Simulation summary

- reaction Mo((CH3)3CN)2Cl2(g) + 2 Zn(C2H5)2(g) → Mo(s) + 2 Zn(C2H5)Cl(g) + 2 CH3C(CH2)CH3(g) + 2 C2H4(g) + 2 H2(g) + N2(g): RPBE//rev-vdW-DF2 (remark: this method missed its lab check, putting depositions too far uphill) electronic reaction energy 1.72 eV, reaction free energy with each gas at 1 bar (200 °C) -3.10 eV, reaction free energy with each gas at 1 bar (300 °C) -3.96 eV, reaction free energy with each gas at 1 bar (400 °C) -4.82 eV